Computed values

Compound, Symmetry, Method, Result
Ag₂NbV₂S₆, P1̄, r2SCAN, nearest neighbours (V–S) 2.36 Å; nearest neighbours (Ag–S) 2.42 Å; nearest neighbours (Nb–S) 2.44 Å
IrGeAs, P2₁/c, r2SCAN, nearest neighbours (Ir–Ge) 2.46 Å; nearest neighbours (Ge–As) 2.49 Å
LiNiF4, C2/m, r2SCAN+U, nearest neighbours (Ni–F) 1.78 Å; nearest neighbours (Li–F) 1.97 Å
RuPdAl2, P4/mmm, r2SCAN, nearest neighbours (Ru–Al) 2.55 Å; nearest neighbours (Pd–Al) 2.67 Å
MgGaF₅, P2₁2₁2₁, r2SCAN, nearest neighbours (Ga–F) 1.82 Å; nearest neighbours (Mg–F) 1.91 Å
CoIr₃, Cmmm, r2SCAN, nearest neighbours (Co–Ir) 2.68 Å; nearest neighbours (Ir–Ir) 2.68 Å
LiMn₂F₆, C2, r2SCAN+U, nearest neighbours (Mn–F) 1.87 Å; nearest neighbours (Li–F) 1.94 Å
KBiP₂Se₆, P2₁, r2SCAN+rVV10, nearest neighbours (P–Se) 2.13 Å; nearest neighbours (Bi–Se) 2.87 Å; nearest neighbours (K–Se) 3.30 Å